Calculated properties

When Mg-site In (16-fold site) in Mg16ScAl12 in I-43m (sublattice concentration 1/16) is calculated with r2SCAN, the density of states within about 0.4 eV of the Fermi level is 0.373 states/eV per atom.

When the PtNi3Al4 (100) surface in Cmmm (slab thickness = 14.6 Å) is calculated with PBE, the work function is 4.06 eV.